DFT results

Formula, Symmetry, Functional, Total magnetic moment per atom [μ_B/atom]
trigonal Li4Ni3Cu2Ge3, No. 156, DFT (r2SCAN), 0.0
trigonal YOsI, No. 164, r2SCAN+rVV10, 0.0
monoclinic Tl2MoO4, No. 5, DFT (r2SCAN), 0.0
Sc2ZrAs2Se2, P21/c, r2SCAN+rVV10, 0.0